Formula; System; Functional; Remark; Result
isolated slab with 5 metal-atom layers built from bulk Fm-3m HfO2 in the (111) orientation; in-plane lattice relaxed, with areas as cut, bare, held to its symmetry; one-shot HSE06 on r2SCAN+rVV10 orbitals and geometries; "this method missed its lab check; keeps its phase only while its symmetry is held; the k-mesh can miss a band edge"; ionisation energy (from the bulk band edge, mean of both faces) 7.97 eV
isolated slab with 7 metal-atom layers built from bulk ferroelectric Pca21 ZrO2 in the (100) orientation; polar axis c, bare; HSE06 on r2SCAN+rVV10 geometries; "not checked against measurements; the k-mesh can miss a band edge"; "ionisation energy (mean of both faces) 8.29 eV; electron affinity (mean of both faces) 3.20 eV; theoretical band gap (counting any surface states) 5.10 eV"
a free-standing (001) film of 2 cation layers cut from polar orthorhombic (Pca21) Hf0.5Zr0.5O2; polar axis c, Hf and Zr in alternate planes, with 1 × (F⁻ added on the positive face and O replaced by F on the negative face) per 26 Å² cell; one-shot HSE06 on r2SCAN+rVV10 orbitals and geometries; "this method missed its lab check; it may have no barrier to the lower form; only metastable; the k-mesh can miss a band edge"; "ionisation energy (from the bulk band edge, polarization's positive face) 8.53 eV; ionisation energy (from the bulk band edge, polarization's negative face) 8.50 eV"